First-principles data

the decomposition of *HCOOH to *HCO and *OH on CH₂CHCH₂-modified Mo(110) (CH₂CHCH₂ coverage 2.7 nm⁻²) (1.12 nm² surface supercell) was studied in rev-vdW-DF2 (remark: this method missed its lab check on clean surfaces' barriers; any barrier to entering the layer is left out), where its ETS − E(gas-phase reactant) equals -1.19 eV.

the reaction Ru(MeCp)2* → Ru(cyclo[C(CH2)CHCHCHCH])(MeCp)* + H* on Ru(0001) precovered with 10.1 H per nm² (1.59 nm² cell) was studied in optB88-vdW//rev-vdW-DF2 (remark: the same calculation in rev-vdW-DF2 missed its lab check on clean surfaces' barriers; the search may have missed a lower arrangement of the layer; any barrier to entering the layer is left out), where its ETS − E(gas-phase reactant) equals -0.45 eV.